Calculated properties

crystal; space group; system; functional; remark; result
Ga4BN2As3; R3m; on the lattice of Ga4BN2P3; r2SCAN meta-GGA; -; electronic density of states near the Fermi level (within about 0.2 eV) 0.118 states/eV per atom
PtTaTe4; P2/m; -; rev-vdW-DF2; -; electronic density of states near the Fermi level (within about 0.2 eV) 0.621 states/eV per atom
FeCrV2; Fm-3m; [110]–[001] shear strain: +1.5%; HSE06 hybrid DFT; -; "electronic density of states near the Fermi level (within about 0.2 eV) 0.218 states/eV per atom; mean magnitude of the group velocity on the Fermi surface 4.303 10⁵ m/s; ΔE vs. the undeformed cell 0.921 meV atom⁻¹; τ 1.712 GPa"
TaZrS2Te2; P3m1; -; vdW-DF2; -; electronic density of states near the Fermi level (within about 0.2 eV) 0.646 states/eV per atom
LiNiMg2; Fm-3m; -; r2SCAN meta-GGA; -; "electronic density of states near the Fermi level (within about 0.2 eV) 0.460 states/eV per atom; mean magnitude of the group velocity on the Fermi surface 6.812 10⁵ m/s; isotropic shear modulus μ (Hill approximation) 33.26 GPa; modulus of elasticity (Hill average) 83.60 GPa; second-order elastic constant C11 85.40 GPa; second-order elastic constant C12 43.25 GPa"
SnW3; Pm-3n; -; HSE06 hybrid DFT; -; electronic density of states near the Fermi level (within about 0.2 eV) 0.410 states/eV per atom
V2Er; P6/mmm; -; GGA-PBEsol; doubtful; electronic density of states near the Fermi level (within about 0.2 eV) 2.194 states/eV per atom
Ag2Rh4Sc2B; I4/mmm; lattice parameters set to Sc2Rh4Cu2B values; r2SCAN meta-GGA; -; electronic density of states near the Fermi level (within about 0.2 eV) 0.262 states/eV per atom
trigonal BaSi2; P-3m1; +0.75% biaxial strain in the (11-20) plane; N12-SX; -; "electronic density of states near the Fermi level (within about 0.2 eV) 0.213 states/eV per atom; mean magnitude of the group velocity on the Fermi surface 6.801 10⁵ m/s"
TiW2SiC4; P3m1; -; r2SCAN meta-GGA; -; "electronic density of states near the Fermi level (within about 0.2 eV) 0.464 states/eV per atom; isotropic shear modulus μ (Hill approximation) 67.98 GPa; modulus of elasticity (Hill average) 184.8 GPa; second-order elastic constant C11 312.9 GPa; second-order elastic constant C12 169.3 GPa; second-order elastic constant C13 163.6 GPa"
Rh; R-3m; -; WC; -; "electronic density of states near the Fermi level (within about 0.2 eV) 1.546 states/eV per atom; mean magnitude of the group velocity on the Fermi surface 3.974 10⁵ m/s"
CoW4Nb5; P4/mmm; biaxially strained by +3% in the (100) plane; r2SCAN meta-GGA; "not the ground state; doubtful"; "electronic density of states near the Fermi level (within about 0.2 eV) 0.728 states/eV per atom; ΔE vs. the undeformed cell 34.81 meV atom⁻¹; average in-plane normal stress (+ tensile, − compressive) 10.67 GPa"
NiO; I4/m; -; rev-vdW-DF2; -; electronic density of states near the Fermi level (within about 0.2 eV) 0.815 states/eV per atom
Sn2Ca3BaSb4; C2; -; r2SCAN meta-GGA; -; electronic density of states near the Fermi level (within about 0.2 eV) 0.333 states/eV per atom
In3AgAu3Sb2; I-4m2; -3% (110) biaxial strain, out-of-plane dimension fixed; MGGAC; -; electronic density of states near the Fermi level (within about 0.2 eV) 0.257 states/eV per atom
Al8Mo; I4/mmm; -; optB86b-vdW; -; electronic density of states near the Fermi level (within about 0.2 eV) 0.501 states/eV per atom
Lu6PdIn2; P-62m; on the lattice of Y6PdIn2; WC; -; electronic density of states near the Fermi level (within about 0.2 eV) 1.284 states/eV per atom
Ni4Pt4Fe; I4/mmm; -0.8% uniaxial deformation along [100]; vdW-DF2; -; "electronic density of states near the Fermi level (within about 0.2 eV) 0.967 states/eV per atom; spin polarisation of the electronic states near the Fermi level -21.43 %; highest spin magnetic moment among all atomic sites 2.859 μB"
A15 Mo3Si; -; biaxially strained by -1.5% in the (001) plane; rMS-RPBEl; doubtful; electronic density of states near the Fermi level (within about 0.2 eV) 0.476 states/eV per atom
Nb2TiTaC4; P3m1; -; GGA-PBEsol; doubtful; electronic density of states near the Fermi level (within about 0.2 eV) 0.453 states/eV per atom
Al2Fe2Si; P-3m1; -; mBEEF; -; electronic density of states near the Fermi level (within about 0.2 eV) 0.780 states/eV per atom
ScTe2; Immm; +1.5% uniaxial deformation along [010]; r2SCAN meta-GGA; -; "electronic density of states near the Fermi level (within about 0.2 eV) 0.316 states/eV per atom; stress along the uniaxial loading direction (positive for tension) 1.458 GPa"
CoPt2Zn; P4mm; -; GGA-PBEsol; -; "electronic density of states near the Fermi level (within about 0.2 eV) 0.751 states/eV per atom; mean magnitude of the group velocity on the Fermi surface 3.778 10⁵ m/s; spin polarisation of the electronic states near the Fermi level -48.56 %; highest spin magnetic moment among all atomic sites 1.562 μB; magnetocrystalline anisotropy energy (MAE, easy axis positive) 0.433 meV atom⁻¹; volumetric magnetocrystalline anisotropy Kmc (positive for easy axis, negative for easy plane) 5.165 MJ/m³"
LiCu8; I4/mmm; -; GGA-PBEsol; -; "electronic density of states near the Fermi level (within about 0.2 eV) 0.306 states/eV per atom; isotropic shear modulus μ (Hill approximation) 53.12 GPa; modulus of elasticity (Hill average) 141.4 GPa; second-order elastic constant C11 239.4 GPa; second-order elastic constant C12 62.77 GPa; second-order elastic constant C13 118.2 GPa"
Al5Ti4Cu; P4/mmm; -; r²SCAN+D3(BJ)-ATM; -; electronic density of states near the Fermi level (within about 0.2 eV) 0.648 states/eV per atom
Al4Nb2Y; I4/mmm; -; GGA-PBEsol; -; "electronic density of states near the Fermi level (within about 0.2 eV) 0.558 states/eV per atom; isotropic shear modulus μ (Hill approximation) 79.46 GPa; modulus of elasticity (Hill average) 194.9 GPa; second-order elastic constant C11 210.3 GPa; second-order elastic constant C12 91.34 GPa; second-order elastic constant C13 68.11 GPa"
Pt2CoAl2; I4/mmm; -; HSE06 hybrid DFT; -; "electronic density of states near the Fermi level (within about 0.2 eV) 0.272 states/eV per atom; spin polarisation of the electronic states near the Fermi level -8.12 %; highest spin magnetic moment among all atomic sites 2.454 μB"
CuNi2Co3; P4mm; -; BEEF-vdW; -; "electronic density of states near the Fermi level (within about 0.2 eV) 1.072 states/eV per atom; spin polarisation of the electronic states near the Fermi level -72.43 %; highest spin magnetic moment among all atomic sites 1.714 μB"
CoB; Pnma; biaxially strained by +0.75% in the (100) plane; r2SCAN meta-GGA; -; "electronic density of states near the Fermi level (within about 0.2 eV) 0.171 states/eV per atom; ΔE vs. the undeformed cell 1.276 meV atom⁻¹; average in-plane normal stress (+ tensile, − compressive) 3.917 GPa"
RuCo4Ni3; C2/m; -; GGA-PBEsol; -; "electronic density of states near the Fermi level (within about 0.2 eV) 1.334 states/eV per atom; spin polarisation of the electronic states near the Fermi level -38.82 %; highest spin magnetic moment among all atomic sites 1.677 μB"
CuRh4Sr2Sb3; P-4m2; -; HSE06 hybrid DFT; -; electronic density of states near the Fermi level (within about 0.2 eV) 0.430 states/eV per atom
FeCo7; Fm-3m; -; GGA-PBEsol; -; "electronic density of states near the Fermi level (within about 0.2 eV) 1.056 states/eV per atom; spin polarisation of the electronic states near the Fermi level -67.38 %; highest spin magnetic moment among all atomic sites 2.482 μB; magnetocrystalline anisotropy energy (MAE, easy axis positive) 0.000 meV atom⁻¹; volumetric magnetocrystalline anisotropy Kmc (positive for easy axis, negative for easy plane) 0.000 MJ/m³; element-resolved orbital moment for the most magnetic element 0.050 μB"